Computed values

formula; system; theory; remark; result
Ru(0001)-(2×2) with 0.25 ML of O in hcp sites; "N atom (bonded to 2 C and Al; one of 3 alike) of intact adsorbed Al(NMe2)3, at a coverage of 0.99/nm²"; r²SCAN+rVV10; -; "smallest bonded N–C distance 1.40 Å; longest N–C bond length 1.45 Å; N-Al bond distance 1.84 Å; height along the surface normal, measured from the adsorbate-free slab's topmost heavy atom 2.3 Å"
bare (0001)-oriented cobalt surface; ordered monolayer of the alcohol C8H18O (R-OH → RO* + ½ H2, R = octyl), areal density 5.44 nm⁻², 2-molecule supercell; rev-vdW-DF2; this kind of calculation missed its lab check; monolayer thickness (top atom of the uncoated surface to top atom of the molecules, excluding H) 10.9 Å
amorphous WO3 with 4.1 × 10¹⁴ OH/cm² (model of W native oxide); reaction HfCp2Cl2 → Hf(C5H5)2Cl* + Cl* (HfCp2Cl2 = dichlorobis(cyclopentadienyl)hafnium), 1.46 nm² supercell; rev-vdW-DF2//r²SCAN+rVV10; "not checked against measurements; one patch of a glass that a learned potential made"; reaction energy from the separated reactants to the adsorbed products -0.80 eV
non-crystalline InGaZnO4; "O atom (bonded to 2 In and 1 Ga; 2.93 Å from the defect) at an O vacancy (charge 0; the missing O was bonded to 2 In and 2 Ga; nearest metals In at 1.6 Å, Ga at 2.0 Å, Ga at 2.4 Å, In at 2.6 Å and Zn at 2.9 Å)"; LAK on r²SCAN geometries; "such values missed their lab check; a learned potential made the glass"; electric quadrupole coupling constant C_Q of the O-17 nucleus 3.97 MHz
NH3-covered Si-terminated (10-11) surface of hexagonal MoSi2; surface cell area 1.07 nm²; r²SCAN+rVV10//rev-vdW-DF2; not checked against measurements; mean adsorption energy (per adsorbate, negative for favorable adsorption) at a surface density of 0.9 nm⁻² -1.10 eV
Ga-substituted Al0.75Sc0.25N in the zinc blende structure, with a Ga cation site fraction of 25%; σ = 0, single SQS configuration, Al24Sc12Ga12N48; LDA; -; cell length a 4.486 Å
perovskite BaTiO3 with 3 Zr for Ti in 8 formula units; one quasi-random cell, stress-free, space group Cm, pseudocubic axes a ≤ b ≤ c; PBEsol; not checked against measurements; "a-axis length 4.034 Å; cell length b 4.092 Å; lattice parameter c 4.092 Å; volume per formula unit 67.55 Å3; mean metal–anion–metal bridging angle between octahedra 173.4 degrees; maximum angular distortion of the unit cell from 90° 0.3 degrees"
interstitial H at the interface between SiO2 and Si0.75Ge0.25(001) strained to the Si lattice; within amorphous SiO2, 1.9 Å off interface 2, attached to 1 O in charge state q = +1, to 1 Si in charge state q = -1; TASK; "one site in one model; a metastable level in HSE06; a lower state of another sort isn't counted; the H stays a proton, with its electrons on the stack's own atoms; the same calculation in HSE06 missed its lab check"; E(+1/0) − EV, with EV of Si0.75Ge0.25 0.38 eV